Simulation summary

the first intermediate in the aqueous cleavage of the Mo-N bond of MoO2(OH)-NHMoO2OH (a cluster model of the oxidised surface of a nitride of Mo) by HO2⁻ (keeping its O-O bond) (3 further explicit waters, etchant at 1 mol/L, a path on which the metal first binds the new group; at this point: with the bond whole and a new group other than water on the metal) was studied in ωB97M-V/SMD//B3LYP-D4, where its Mo-N Wiberg bond order (bond to the leaving group) equals 0.43, its intrinsic atomic orbital (IAO) charge on the Mo center equals 1.80 e and its leaving-nitrogen IAO charge equals -0.96 e.